| Formula | Case | Functional | Remark | Energy of the parent bulk crystal relative to bulk rutile (P42/mnm) [meV per cation] |
|---|---|---|---|---|
| isolated SnO2(001) slab of 2 cation planes built from the α-PbO2-like Pbcn phase | indexed on a 4.7 × 5.7 × 5.2 Å cell, bare | PBEsol on r²SCAN+rVV10 geometries | not checked against measurements | 42.4 |